Calculations on a (100) slab of LaAu2Ag2 (No. 139) (d_slab = 10.0 Å) with r2SCAN+SOC yield an electronic DOS in a window of about ±0.2 eV centered on the Fermi energy of 0.468 states/eV per atom. Calculations on Ti substituting for Sb in RhSbO4 (P21/c) (25% Ti) with DSH yield a calculated E_gap (HOMO-LUMO) of 1.071 eV, a total spin moment ms of the cell of 1 μB and a largest local spin magnetic moment μ_spin of 0.614 μB. With HISS, we obtain for MgSnSb2 (No. 122) a calculated direct gap Eg,dir of 1.282 eV. With r2SCAN+SOC, we obtain for NbPd2 (Fmmm) an electronic DOS in a window of about ±0.4 eV centered on the Fermi energy of 0.603 states/eV per atom. With SOGGA, we obtain for a (11-20) slab of Ir2PdNi (No. 166) (d_slab = 8.1 Å) (remark: doubtful: it includes the strain energy of another functional's geometry) a surface energy per unit area of 2.94 J m-2. Calculations on a neutral O vacancy (site 1 of 4) in Sr2Ta5O9 (P4/mmm) (32-atom cell) with GGA-PBEsol yield an electronic DOS in a window of about ±0.4 eV centered on the Fermi energy of 0.289 states/eV per atom. With HISS, we obtain for a (110) slab of MgRhSb (No. 216) (d_slab = 10.9 Å) (remark: doubtful: it includes the strain energy of another functional's geometry) a surface energy per unit area of 1.06 J m-2. With GGA-PBEsol, we obtain for CoAuAgSn2 (No. 156) a C13 of 86.05 GPa, a C33 of 139.6 GPa, a C44 of 28.05 GPa, a largest local spin magnetic moment μ_spin of 0.136 μB, a Voigt-Reuss-Hill Poisson ratio ν_VRH of 0.409 and a longitudinal acoustic velocity (polycrystalline average) of 3.568 km s⁻¹. With r2SCAN+rVV10, we obtain for a neutral Ga-on-As antisite (site 4 of 4) in Ga3B5N4As4 (Cm) (32-atom cell, from the pure elements) an energy of formation of -0.16 eV. With GGA-PBEsol, we obtain for Cs2AgAuTe2 (P-6m2) a C44 of 11.79 GPa, a Voigt-Reuss-Hill Poisson ratio ν_VRH of 0.287, a longitudinal acoustic velocity (polycrystalline average) of 2.760 km s⁻¹, a transverse wave speed cT in a polycrystalline solid of 1.509 km s⁻¹ and an elastic-constant Debye temperature TD of 152.1 K. With r2SCAN+rVV10, we obtain for Ca2Fe2P2CN (No. 74) a volume per atom of 13.9 Å^3/atom. With GGA-PBEsol, we obtain for a gold atom occupying a silver lattice site (AuAg) (next to 8 Ag, 2 In and 2 Sb) in Ag6InSb (No. 123) (substituted fraction x = 1/24) an energy of substitution of -0.12 eV. With PBEsol+DMFT, we obtain for CrRh4CuGa2 (No. 123) a largest long-lived d-shell local moment in the paramagnetic state of 2.930 μB and a largest unscreened (instantaneous) d-shell local moment of 3.267 μB. With HSE, we obtain for a (11-20) slab of HfTaVC2 (No. 160) (d_slab = 7.8 Å) an electronic DOS in a window of about ±0.2 eV centered on the Fermi energy of 0.315 states/eV per atom. With GGA-PBEsol, we obtain for ordered HgS0.5Se0.5 (No. 122) (remark: doubtful) a formation enthalpy of -0.19 eV per atom. Calculations on Pt5Ni (P-62m) with HSE yield an electronic DOS in a window of about ±0.2 eV centered on the Fermi energy of 0.695 states/eV per atom, a spin polarization near the Fermi level of -57.63 % and a largest local spin magnetic moment μ_spin of 1.224 μB. With GGA-PBEsol, we obtain for TiMnRuSn (No. 216) a length of lattice vector a of 6.146 Å. With TASK, we obtain for PtTeCl2 (No. 2) a me* of 0.64 m₀. With PBEsol+DMFT, we obtain for the (110) surface of Mg2TiAu3 (P4/mmm) (6.7 Å film) a largest long-lived d-shell local moment in the paramagnetic state of 0.811 μB, a largest unscreened (instantaneous) d-shell local moment of 1.842 μB and a mass enhancement m*/m of 1.488. With r²SCAN, we obtain for RuNi8 (I4/mmm) a net magnetization of 0.86 Bohr magnetons per atom. Calculations on a (110) slab of MgZr2Au3 (No. 123) (d_slab = 8.7 Å) with r2SCAN+D3(BJ) (remark: doubtful: it includes the strain energy of another functional's geometry) yield a surface energy per unit area of 1.64 J m-2. With GGA-PBEsol, we obtain for a neutral Pt-on-Co antisite in FeCoPt2 (Cm) (36-atom cell, from the pure elements) an energy of formation of 0.03 eV. With HSE, we obtain for Hf6TiN7 (No. 148) (remark: doubtful) an electronic DOS in a window of about ±0.4 eV centered on the Fermi energy of 0.291 states/eV per atom. With r2SCAN+rVV10, we obtain for a (100) slab of Y3Sn7 (No. 65) (d_slab = 4.4 Å) a surface energy per unit area of 0.93 J m-2. Calculations on a lutetium atom occupying a scandium lattice site (LuSc) in ScAgZn2 (No. 225) (substituted fraction x = 1/8) with r2SCAN+SOC yield an energy of substitution of 0.15 eV. Calculations on a (10-10) slab of ordered Zr0.5Ti0.5Mn2 (No. 164) (d_slab = 12.4 Å) with r²SCAN yield an electronic DOS in a window of about ±0.2 eV centered on the Fermi energy of 1.127 states/eV per atom. With r2SCAN+D3(BJ)-ATM, we obtain for a neutral interstitial boron atom (B_i) in ScPtZn (No. 63) (36-atom host supercell, chemical potentials taken from the elemental phases) an energy of formation of 1.52 eV. Calculations on Ca2YAl9 (R-3m) with MS0 (remark: doubtful) yield an electronic DOS in a window of about ±0.4 eV centered on the Fermi energy of 0.366 states/eV per atom. Calculations on a thin (11-20)-oriented layer of V3PO7 (thickness ≈ 8 Å, indices referred to the ordered cell) with GGA-PBEsol yield a net magnetization of 0.55 Bohr magnetons per atom. With r²SCAN, we obtain for a boron atom occupying a germanium lattice site (BGe) (4-fold site) in Ti4Pt3NiGe4 (No. 115) (dopant: B, 25%) a length of lattice vector a of 4.079 Å, a length of lattice vector c of 11.70 Å, a mean dopant-site bond length (CN = 4) of 2.463 Å and a volume change per atom of -3.923 %. With HSE, we obtain for NiAg2Ir4 (No. 8) an electronic DOS in a window of about ±0.4 eV centered on the Fermi energy of 0.746 states/eV per atom. Calculations on Rb2BaCd2S4 (C2/m) with AM05 (remark: doubtful: it includes the strain energy of another functional's geometry) yield a formation enthalpy of -1.21 eV per atom.